Crystal; Space group; Case; Method; Remark; Result; experiment
AgCu2Sn (001); #63; 11.0 Å slab; DFT (LDA); -; density of states within about 0.2 eV of the Fermi level 0.339 states/eV per atom; -
Mo4S5SeTe2; #8; nanosheet, 1-layer; r²SCAN+D3(BJ); doubtful; ionization potential 5.23 eV; -
chalcopyrite BeSnAs2; -; neutral vacancy on the arsenic sublattice, 32 atoms per supercell; RPBE; doubtful: the moment doesn't fit the electron count, so bands are partly filled on this k-mesh; "net spin moment of the cell 0.782 μB; largest spin moment on one atom 0.101 μB"; -
MgZnSe2 (11-20); #160; 4.1 Å slab; DFT (r2SCAN); -; surface energy 0.39 J/m2; -
BaCdPbO4; #107; -; DFT (PBE); -; formation energy -1.25 eV/atom; -
Sb2Te3; #166; -; PBE+D3(BJ); -; "lattice constant a 4.264 Å; lattice constant c 29.74 Å; density 6.662 g/cm³; mean distance to the nearest neighbour 3.029 Å; mean spacing of the layers 9.913 Å"; a = 4.252 Å (trigonal), density 6.5 g/cm³ (rhombohedral)
PbHgS2; #160; -; mBJ; -; "calculated widest gap near the Fermi level 1.670 eV; calculated gap between filled and empty levels 1.670 eV"; -
Al4AsP2Sb; #8; -; LAK; doubtful: it includes the strain energy of another functional's geometry; formation energy -0.53 eV/atom; -
WMoGe4 (110); #67; 6.1 Å slab; DFT (PBEsol); -; calculated band gap 0.00 eV; -
Si4C3Ge (010); #8; 4.8 Å slab; DFT (PBE); -; surface energy 1.29 J/m2; -
K2PbSiTe4; C2/m; Al substituting for Si, 25% Al; DFT (LDA); -; density of states within about 0.4 eV of the Fermi level 0.480 states/eV per atom; -
Heusler LiIrGa2; -; -; DFT (LDA); -; density of states within about 0.4 eV of the Fermi level 0.393 states/eV per atom; -
CdHg2Zn3Se6 (010); #8; 19.0 Å slab; HSE06@PBE; -; calculated smallest direct gap 1.347 eV; -
MgZnSi2O6; #146; -; PBE+D3; -; "calculated widest gap near the Fermi level 4.619 eV; calculated gap between filled and empty levels 4.619 eV"; -
ZrGeSi2N4O2; #1; -; DFT (LDA); -; hole mass (harmonic mean over directions) 2.946 m_e; -
MoNbSe4; #187; tungsten dopant on a molybdenum site, on 1 of 4 sublattice sites; rev-vdW-DF2; -; "lattice constant a 3.376 Å; lattice constant c 12.90 Å; mean distance from the doped site to its 6 nearest neighbours 2.554 Å; change in volume per atom 0.025 %"; -